DFT results

Boltzmann equation in PET-MAD, on a structure that the potential relaxed and DFT didn't run on Ca2Mg2WSb2O12 [C2/m], temperature: 300 finished: MLIP-BTE fraction of phonon thermal conductivity arising from intermode tunneling at room temperature = 7 %, 4ph share of the total scattering rate of heat-carrying phonons at room temperature (phonon BTE with an ML potential) = 3 %, phonon mean free path at 50% cumulative lattice thermal conductivity at room temperature (BTE, machine-learning potential) = 28.8 nm
Boltzmann equation in PET-OMAD, on a structure that the potential relaxed and DFT didn't run on rhombohedral InGaB2O6 [R-3, #148], temperature: 300 finished: MLIP-BTE fraction of phonon thermal conductivity arising from intermode tunneling at room temperature = 2 %, 4ph share of the total scattering rate of heat-carrying phonons at room temperature (phonon BTE with an ML potential) = 5 %, phonon mean free path at 50% cumulative lattice thermal conductivity at room temperature (BTE, machine-learning potential) = 57.6 nm
Boltzmann equation in PET-MAD, on a structure that the potential relaxed and DFT didn't run on rhombohedral Li2MgCl4 [R-3, #148], temperature: 300 finished: MLIP-BTE fraction of phonon thermal conductivity arising from intermode tunneling at room temperature = 51 %, 4ph share of the total scattering rate of heat-carrying phonons at room temperature (phonon BTE with an ML potential) = 30 %, phonon mean free path at 50% cumulative lattice thermal conductivity at room temperature (BTE, machine-learning potential) = 2.5 nm
Boltzmann equation in PET-OMat, on a structure that the potential relaxed and DFT didn't run on NbRuSb half-Heusler, temperature: 300 finished: MLIP-BTE fraction of phonon thermal conductivity arising from intermode tunneling at room temperature = 0.0 %, 4ph share of the total scattering rate of heat-carrying phonons at room temperature (phonon BTE with an ML potential) = 4 %, phonon mean free path at 50% cumulative lattice thermal conductivity at room temperature (BTE, machine-learning potential) = 61.1 nm